Simulation summary

Formula	System	Method	Remark	N–O separation at the saddle point for the bond that breaks [Å]	Lower bound on the imaginary frequency along the reaction coordinate at the transition state [1/cm]	ZPE contribution to the energy of the transition state measured from the separated reactants [eV]
clean (0001) surface of cobalt	reaction Mo(MeCp)(CO)2(NO) → O* + C8H7MoNO2* (Mo(MeCp)(CO)2(NO) = dicarbonyl(methylcyclopentadienyl)(nitrosyl)molybdenum), slab cell with a surface area of 0.84 nm²	r2SCAN+rVV10	other bonds change too	1.63	525	-0.14